Computed values

The reaction Mo(NMe2)3* + H2 → MoH(NMe2)2* + HNMe2 on OH-terminated a-SiO<sub>2</sub> (4.1 groups/nm²) following O–H* + Mo[N(CH3)2]4(g) → O–Mo[N(CH3)2]3* + HN(CH3)2(g) (in-plane cell area 1.45 nm²) was studied in r²SCAN+rVV10 (remark: not checked against measurements; a structure isn't fully relaxed; one patch of a glass that a learned potential made; the slab has a lower form), where its transition-state energy relative to the separated reactants equals 0.84 eV, its E(separated products) − E(separated reactants) equals 0.84 eV and its energy required to desorb the gaseous product equals 0.76 eV.
the gas-phase reaction GaBr3(PMe3) → GaBr3 + PMe3 was studied in ωB97M(2)//PBE0-D3(BJ) (remark: this method missed its lab check), where its DH_298 (bond dissociation enthalpy) equals 145.0 kJ mol⁻¹.